crystal  space group  case  theory  calculated Eg (direct) [eV]
tetragonal CsTlSe  P4/nmm, No. 129  -  MS-B86bl  1.347
SnSi3O8  Cmmm  on the lattice of GeSi3O8  GW (G0W0@r2SCAN)  7.657